DFT results

Calculations on C16H12Cd3N2O16 [P-1, no. 2] with r2SCAN+rVV10 shifted to the HSE06 gap yield an onset of direct absorption at 1 per μm of 4.14 eV, a computed onset above band gap of 0.08 eV, an onset of direct absorption at 10 per μm of 4.79 eV, a direct absorption at 589 nm of 0.00 per μm and an efficiency of an ideal solar cell 0.5 μm thick by direct absorption of 0.0 %.

With r2SCAN shifted to the HSE06 gap, we obtain for Mg2Na3SbO6 [C2/m, no. 12] an onset of direct absorption at 1 per μm of 5.29 eV, a computed onset above band gap of 0.15 eV, an onset of direct absorption at 10 per μm of 5.65 eV, a direct absorption at 589 nm of 0.00 per μm and an efficiency of an ideal solar cell 0.5 μm thick by direct absorption of 0.0 %.

With r2SCAN shifted to the HSE06 gap, we obtain for potassium hexafluorobismuthate(V) [P42/mcm, no. 132] an onset of direct absorption at 1 per μm of 5.51 eV, a computed onset above band gap of 0.16 eV, an onset of direct absorption at 10 per μm of 5.84 eV, a direct absorption at 589 nm of 0.00 per μm and an efficiency of an ideal solar cell 0.5 μm thick by direct absorption of 0.0 %.

With r2SCAN shifted to the HSE06 gap, we obtain for silicon diphosphate [P-1, no. 2] an onset of direct absorption at 1 per μm of 9.20 eV, a computed onset above band gap of 1.18 eV, an onset of direct absorption at 10 per μm of 9.67 eV, a direct absorption at 589 nm of 0.00 per μm and an efficiency of an ideal solar cell 0.5 μm thick by direct absorption of 0.0 %.

Calculations on VPaIn2O8 [Cmmm, no. 65] with r2SCAN shifted to the HSE06 gap yield an onset of direct absorption at 1 per μm of 3.19 eV, a computed onset above band gap of 0.37 eV, an onset of direct absorption at 10 per μm of 3.32 eV, a direct absorption at 589 nm of 0.00 per μm and an efficiency of an ideal solar cell 0.5 μm thick by direct absorption of 3.3 %.

With r2SCAN+rVV10 shifted to the HSE06 gap, we obtain for MgCs2Cl4 [Pnma, no. 62] an onset of direct absorption at 1 per μm of 6.73 eV, a computed onset above band gap of 0.21 eV, an onset of direct absorption at 10 per μm of 7.64 eV, a direct absorption at 589 nm of 0.00 per μm and an efficiency of an ideal solar cell 0.5 μm thick by direct absorption of 0.0 %.

With r2SCAN+rVV10 shifted to the HSE06 gap, we obtain for C12H20N4O12P4 [P-1, no. 2] an onset of direct absorption at 1 per μm of 5.06 eV, a computed onset above band gap of 0.13 eV, an onset of direct absorption at 10 per μm of 5.52 eV, a direct absorption at 589 nm of 0.00 per μm and an efficiency of an ideal solar cell 0.5 μm thick by direct absorption of 0.0 %.

Calculations on TlLi2NaF6 [R3, no. 146] with r2SCAN shifted to the HSE06 gap yield an onset of direct absorption at 1 per μm of 5.43 eV, a computed onset above band gap of 0.33 eV, an onset of direct absorption at 10 per μm of 5.82 eV, a direct absorption at 589 nm of 0.00 per μm and an efficiency of an ideal solar cell 0.5 μm thick by direct absorption of 0.0 %.

Calculations on C16H12N2O2 [P21/c] with r2SCAN+rVV10 shifted to the HSE06 gap yield an onset of direct absorption at 1 per μm of 2.81 eV, a computed onset above band gap of 0.12 eV, an onset of direct absorption at 10 per μm of 2.83 eV, a direct absorption at 589 nm of 0.00 per μm and an efficiency of an ideal solar cell 0.5 μm thick by direct absorption of 6.6 %.

Calculations on AuRb3Se2 [R-3c, no. 167] with r2SCAN+rVV10 shifted to the HSE06 gap yield an onset of direct absorption at 1 per μm of 3.61 eV, a computed onset above band gap of 0.63 eV, an onset of direct absorption at 10 per μm of 4.00 eV, a direct absorption at 589 nm of 0.00 per μm and an efficiency of an ideal solar cell 0.5 μm thick by direct absorption of 1.2 %.

With r2SCAN+rVV10 shifted to the HSE06 gap, we obtain for FrRbI2 [R-3m] an onset of direct absorption at 1 per μm of 4.72 eV, a computed onset above band gap of 0.02 eV, an onset of direct absorption at 10 per μm of 5.48 eV, a direct absorption at 589 nm of 0.00 per μm and an efficiency of an ideal solar cell 0.5 μm thick by direct absorption of 0.0 %.

With r2SCAN+U shifted to the HSE06 gap, we obtain for VCs3F6 [P21/c, no. 14] an onset of direct absorption at 1 per μm of 7.04 eV, a computed onset above band gap of 3.31 eV, an onset of direct absorption at 10 per μm of 7.62 eV, a direct absorption at 589 nm of 0.00 per μm and an efficiency of an ideal solar cell 0.5 μm thick by direct absorption of 0.1 %.

With r2SCAN+rVV10 shifted to the HSE06 gap, we obtain for Cs2EuCl4 [I4/mmm] an onset of direct absorption at 1 per μm of 2.97 eV, a computed onset above band gap of 0.05 eV, an onset of direct absorption at 10 per μm of 3.81 eV, a direct absorption at 589 nm of 0.00 per μm and an efficiency of an ideal solar cell 0.5 μm thick by direct absorption of 4.7 %.

Calculations on K3Tl2Br5 [C2/m] with r2SCAN+rVV10 shifted to the HSE06 gap yield an onset of direct absorption at 1 per μm of 4.48 eV, a computed onset above band gap of 0.02 eV, an onset of direct absorption at 10 per μm of 4.89 eV, a direct absorption at 589 nm of 0.00 per μm and an efficiency of an ideal solar cell 0.5 μm thick by direct absorption of 0.0 %.

With r2SCAN+rVV10 shifted to the HSE06 gap, we obtain for Mg2GeSe4 [I-42m] an onset of direct absorption at 1 per μm of 3.27 eV, a computed onset above band gap of 0.25 eV, an onset of direct absorption at 10 per μm of 3.45 eV, a direct absorption at 589 nm of 0.00 per μm and an efficiency of an ideal solar cell 0.5 μm thick by direct absorption of 2.2 %.

Calculations on PmKO2 [R-3m, no. 166] with r2SCAN shifted to the HSE06 gap (remark: 4f levels left out) yield an onset of direct absorption at 1 per μm of 5.33 eV, a computed onset above band gap of 0.12 eV, an onset of direct absorption at 10 per μm of 5.55 eV, a direct absorption at 589 nm of 0.00 per μm and an efficiency of an ideal solar cell 0.5 μm thick by direct absorption of 0.0 %.

With r2SCAN+U shifted to the HSE06 gap, we obtain for manganese(III) arsenate [P21/c, no. 14] an onset of direct absorption at 1 per μm of 3.01 eV, a computed onset above band gap of 0.13 eV, an onset of direct absorption at 10 per μm of 3.78 eV, a direct absorption at 589 nm of 0.00 per μm and an efficiency of an ideal solar cell 0.5 μm thick by direct absorption of 4.2 %.

With r2SCAN+rVV10 shifted to the HSE06 gap, we obtain for C13H17NO3S3 [P-1, no. 2] an onset of direct absorption at 1 per μm of 4.01 eV, a computed onset above band gap of 0.42 eV, an onset of direct absorption at 10 per μm of 5.32 eV, a direct absorption at 589 nm of 0.00 per μm and an efficiency of an ideal solar cell 0.5 μm thick by direct absorption of 0.3 %.

With r2SCAN shifted to the HSE06 gap, we obtain for AuCd2Na3O6 [C2/m, no. 12] an onset of direct absorption at 1 per μm of 3.30 eV, a computed onset above band gap of 0.38 eV, an onset of direct absorption at 10 per μm of 3.58 eV, a direct absorption at 589 nm of 0.00 per μm and an efficiency of an ideal solar cell 0.5 μm thick by direct absorption of 2.0 %.

Calculations on BiLaNa2O4 [P2/m, no. 10] with r2SCAN shifted to the HSE06 gap yield an onset of direct absorption at 1 per μm of 3.29 eV, a computed onset above band gap of 0.54 eV, an onset of direct absorption at 10 per μm of 4.56 eV, a direct absorption at 589 nm of 0.00 per μm and an efficiency of an ideal solar cell 0.5 μm thick by direct absorption of 1.8 %.

With r2SCAN+rVV10 shifted to the HSE06 gap, we obtain for BiHF10B2 [P21/m, no. 11] an onset of direct absorption at 1 per μm of 7.69 eV, a computed onset above band gap of 0.00 eV, an onset of direct absorption at 10 per μm of 7.74 eV, a direct absorption at 589 nm of 0.00 per μm and an efficiency of an ideal solar cell 0.5 μm thick by direct absorption of 0.0 %.

With r2SCAN+rVV10 shifted to the HSE06 gap, we obtain for CsThS2F [P21/m] an onset of direct absorption at 1 per μm of 4.13 eV, a computed onset above band gap of 0.24 eV, an onset of direct absorption at 10 per μm of 4.31 eV, a direct absorption at 589 nm of 0.00 per μm and an efficiency of an ideal solar cell 0.5 μm thick by direct absorption of 0.0 %.

With r2SCAN+rVV10 shifted to the HSE06 gap, we obtain for C12H14O5S [P-1] an onset of direct absorption at 1 per μm of 6.15 eV, a computed onset above band gap of 0.17 eV, an onset of direct absorption at 10 per μm of 6.41 eV, a direct absorption at 589 nm of 0.00 per μm and an efficiency of an ideal solar cell 0.5 μm thick by direct absorption of 0.0 %.

With r2SCAN shifted to the HSE06 gap + SOC, we obtain for PbZnS2O8 [R-3, no. 148] an onset of direct absorption at 1 per μm of 5.52 eV, a computed onset above band gap of 0.18 eV, an onset of direct absorption at 10 per μm of 5.62 eV, a direct absorption at 589 nm of 0.00 per μm and an efficiency of an ideal solar cell 0.5 μm thick by direct absorption of 0.0 %.